{"formula": "Al diffusion along the Σ11 symmetric tilt grain boundary of fcc Cu with boundary plane (113) and tilt axis [11̄0]", "xc": "RPBE", "remark": "the same calculation in r2SCAN missed its lab check", "segregation energy from its most stable site in bulk Cu (negative if bound) [eV]": -0.06}